DFT results

melt-quenched amorphous InGaZnO$_{4}$ (quench rate 3 K/ps), Ga atom (bonded to 4 O; 3.56 Å from the defect) at an O vacancy holding two H (charge +2; as one H on metal and a hydroxyl; the missing O was bonded to 2 In and 1 Zn; nearest metals In at 2.1 Å, Zn at 2.1 Å, In at 2.2 Å, Ga at 2.9 Å and Zn at 3.4 Å) by HSE06 on r²SCAN geometries (remark: such values missed their lab check; a learned potential made the glass) => quadrupole coupling C_Q of ⁷¹Ga 21.5 MHz
Ni (Fm$\bar{3}$m, no. 225), in shear on (001) along [100], other stresses relaxed by GGA-PBEsol (remark: not checked against measurements) => engineering shear strain at the peak stress 12.2 %
hydroxylated (0001) face of hexagonal wurtzite ZnO with OH in bridging positions at 5.6 groups per nm², (dimethylamino)trimethylsilane adsorbed, 1.08 nm² cell by optB88-vdW//r²SCAN+rVV10 (remark: not checked against measurements; includes a rearrangement of the surface; the polar slab has an unscreened field) => molecular adsorption energy (negative if bound) -0.89 eV
SiMe2Cl2 adsorbed on hydroxylated α-Al2O3(0001), with 15.3 bridging OH per nm², coverage 0.73 per nm², intact by ωB97M-V//r²SCAN+rVV10 (remark: not checked against measurements) => adsorption energy (negative if bound) -0.57 eV
zinc-blende GeSi, Mg$_{\mathrm{Ge}}$ defect, ordered model, charge -2, no free-carrier scattering, 1e20 defects/cm³ by r²SCAN + T-matrix and Boltzmann transport (remark: this method missed its lab check on dopants that give free carriers; the change in the bonds probably reaches beyond the atoms calculated; the real, disordered material conducts heat much less well) => reduction of the lattice thermal conductivity at 300 K 59 %, added thermal resistivity at 300 K 11 m K/kW
adsorbed CC(O)CC(CF$_{2}$)O on Al-terminated θ-CuAl$_{2}$(001) by rev-vdW-DF2 (remark: the surface itself rearranges) => shortest bond from adsorbate C to surface Al 1.95 Å, shortest bond from adsorbate C to surface Cu 2.03 Å, shortest bond from adsorbate O to surface Al 1.80 Å, longest C-C bond length within the adsorbate 1.50 Å, C-O bond length within the adsorbate 1.34 Å, longest C-F bond length within the adsorbate 1.40 Å
single Cr atom on unsupported 1H-phase WSe$_{2}$ monolayer with a pore left by removing one W and its full shell of six Se by RPBE on r²SCAN+rVV10 geometries (remark: the same calculation in r2SCAN+rVV10 missed its lab check; the empty opening is metastable) => binding energy (at its deepest site, against the free atom, positive if bound) 4.48 eV, energy relative to an adatom on the pristine sheet (at its deepest site) -4.08 eV
CH$_{2}$CNCH$_{2}$/CoSi$_{2}$(111) (Si-terminated) by optB88-vdW//rev-vdW-DF2 (remark: the same calculation in rev-vdW-DF2 missed its lab check) => formation energy (against CH4(g), NH3(g) and H2(g)) 4.10 eV
wurtzite-structure ZnO with 50% of its cation sites occupied by Mg, (0001) film at +1% biaxial strain, one quasi-random Zn24Mg24O48 cell by HSE06 on r²SCAN+rVV10 geometries (remark: this method missed its lab check) => calculated band gap (counting any defect levels) 3.67 eV
CH$_{3}$I* → CH$_{3}$* + I* on the Si-terminated tetragonal MoSi$_{2}$(112) surface by harmonic transition-state theory on optB88-vdW//rev-vdW-DF2 (remark: the same calculation in rev-vdW-DF2 missed its lab check on barriers) => log10 of the forward rate constant in s⁻¹ (200 °C) 7.5, log10 of the forward rate constant in s⁻¹ (300 °C) 8.3, log10 of the forward rate constant in s⁻¹ (400 °C) 8.8, log10 of the backward rate constant in s⁻¹ (300 °C, per site at unit coverages) -9.5, log10 of the reaction probability per collision from the gas (300 °C) -2.0
Ni adatom defect in free-standing monolayer WS$_{2}$ (2H phase) by HSE06 => most stable charge with Fermi level in mid gap 0.00 e, highest stable charge 1 e, lowest stable charge 0.00 e
O vacancy decorated with 2 F near the interface of amorphous SiO$_{2}$ on amorphous InGaZnO$_{4}$ (model no. 2), 3.2 Å into the amorphous InGaZnO4 from interface 1 by HISS (remark: one site in one model; shallow levels aren't counted; includes a wider rearrangement of the stack) => stable charge across the gap of amorphous InGaZnO4 0.00 e
gaseous C2HF3⁻, doublet, anion of: trifluoroethylene by ωB97X-D3(BJ) (remark: the ion is at best metastable) => zero-point energy 0.694 eV, lowest harmonic wavenumber 138 cm-1, highest harmonic wavenumber 3122 cm-1
wurtzite-structure AlN with 8.33% of its cation sites occupied by La, stress-free, one quasi-random Al44La4N48 cell by HSE06 => longitudinal sound speed along c at open circuit 9.76 km/s
monoclinic ZrO$_{2}$($\bar{1}$11), hydroxylated (4.5 bridging OH per nm²), reaction MoCl5 → MoCl4* + Cl* at a full inhibitor layer of acetylacetone (enol) (bound by Hacac + OH* → C5H7O2* + H2O; 3.0 per nm²), 1.33 nm² cell by rev-vdW-DF2//r²SCAN+rVV10 (remark: not checked against measurements; an unconfirmed saddle) => transition-state energy (relative to the separated reactants) 0.60 eV, shift of the transition-state energy by the inhibitor (inhibited less uninhibited surface, each at its best site) 3.08 eV
α-quartz SiO2 (P3221), As on O's site, charge -1 by r²SCAN => Bader charge of O (mean over 2 atoms 3.4 Å from the defect's centre) -1.62 e, Bader charge of Si (one atom 3.5 Å from the defect's centre) 3.22 e, Bader charge of O (one atom 4.7 Å from the defect's centre) -1.61 e